{"compound": "GeSc2S2Te2", "space_group": "R3m", "system": "on the lattice of GeAs2S2Te2", "method": "rev-vdW-DF2", "DOS near EF (about ±0.2 eV) [states/eV per atom]": 0.669}